Calculated properties

DFT (r2SCAN) run on amorphous InGaZnO4 (cooled at 3 K/ps), Zn atom (neighbours O at 1.86, 1.87 and 2.05 Å; nearest metal Ga at 2.89 Å; 2.34 Å from the defect) at an O vacancy (charge +1; the missing O was bonded to 1 In, 1 Ga and 2 Zn; nearest metals In at 1.7 Å, Ga at 2.0 Å, Zn at 2.3 Å, Zn at 2.6 Å and Ga at 3.5 Å) (remark: a learned potential made the glass; this form is never the stable one in HSE06) finished: net s spin on the atom (in its PAW sphere) = -0.001 electrons, net p spin on the atom (in its PAW sphere) = 0.002 electrons, net d spin on the atom (in its PAW sphere) = 0.005 electrons